DFT results

crystal; space group; method; electrons per atom (filled shells, Mn 3d); band centre from the valence band top (filled shells, Mn 3d) [eV]; electrons per atom (filled shells, C 2p); band centre from the valence band top (filled shells, C 2p) [eV]; electrons per atom (filled shells, O 2p); band centre from the valence band top (filled shells, O 2p) [eV]
orthorhombic MnCO3 (manganous carbonate); Pnma; r2SCAN+U; 5.2; -2.23; 1.4; -7.23; 4.9; -4.38